Calculated properties

[harmonic transition-state theory on RPBE//rev-vdW-DF2] reaction NiCp(NO)* → Ni(Cp)* + NO* on Si-terminated NiSi2(111) precovered with 15.6 Ni per nm², periodic surface cell of 1.15 square nanometres (remark: may be too fast, as any rise to the separated fragments isn't counted): log10(k1/s⁻¹), forward step, T = 200 °C = 4.3, log10(k1/s⁻¹), forward step, T = 300 °C = 5.8, log10(k1/s⁻¹), forward step, T = 400 °C = 6.9, log₁₀ of the surface reaction probability per collision from the gas phase at 300 °C = -3.8
[transition-state theory with Eckart tunneling on PW6B95-D3(BJ)//ωB97X-D3(BJ)] homogeneous gas-phase protolytic reaction between BBr3 and (CH3)3CNH2 producing BBr2NHC(CH3)3 and HBr (remark: the same calculation in ωB97M-V missed its lab check on rates; overstated, as the saddle lies below the reactants): log₁₀[k∞(100 °C)/(cm³ molec⁻¹ s⁻¹)] = -13.8, log₁₀[k∞(200 °C)/(cm³ molec⁻¹ s⁻¹)] = -14.1, log₁₀[k∞(300 °C)/(cm³ molec⁻¹ s⁻¹)] = -14.3, log₁₀[k∞(400 °C)/(cm³ molec⁻¹ s⁻¹)] = -14.5
[collision-limit rate theory on PBE0-D3(BJ)//ωB97X-D3(BJ)] protolytic cleavage of a ligand from HfF4 by (CH3)3CNH2 yielding Hf((CH3)3CNH)F3 and HF in the gas phase (remark: the same calculation in ωB97M-V missed its lab check on rates; no saddle was found, and the real rate may be far lower): upper bound on log10(k∞/cm³ molecule⁻¹ s⁻¹) at 100 °C = -23.2, upper bound on log10(k∞/cm³ molecule⁻¹ s⁻¹) at 200 °C = -20.5, upper bound on log10(k∞/cm³ molecule⁻¹ s⁻¹) at 300 °C = -18.7, upper bound on log10(k∞/cm³ molecule⁻¹ s⁻¹) at 400 °C = -17.5
[RPBE on r²SCAN+rVV10 geometries] short-circuited CoSi2/o-Hf0.5Zr0.5O2/CoSi2 heterostructure (polar Pca2_1 phase, Si-terminated electrodes, all layers (001)-oriented), 8 cation planes thick, ordered alloy, fluorite-type CoSi2 strained to fit the film, abrupt single-domain model, polarization counted from cubic fluorite, with 1/2 O removed and 1/2 N added for each outermost cation at its top interface, at the top electrode (remark: the same calculation in r2SCAN+rVV10 missed its lab check; the electrode is strained by up to 5.1%; includes any change in the interface's bonding): ferroelectric modulation of the electron barrier height (polarisation away from minus towards the electrode) = -0.50 eV